ZrWMoS₆ (zirconium tungsten molybdenum sulfide) in Cm, No. 8, nanosheet, 2 layers by r2SCAN+rVV10 => energy of cleavage 0.38 J m-2
MgBi₂Te₄ (magnesium bismuth telluride) in R3̄m, No. 166, nanosheet, 1 layer by HSE06+D3 => energy of cleavage 0.23 J m-2